{"compound": "trigonal hafnium molybdate", "space_group": "P-3m1", "method": "SevenNet-l3i5+D3(BJ) (machine-learned potential)", "volume [Å³/atom]": 16.3}
{"compound": "monoclinic Ca6 S2 Se1 Te3", "space_group": "C2", "method": "r²SCAN+D3(BJ)-ATM", "hole mass (harmonic mean over directions) [m_e]": 0.399, "energy of mixing from Ca6SeTe5 and Ca6SeS5 in the C2/m structure [meV/atom]": 44.44}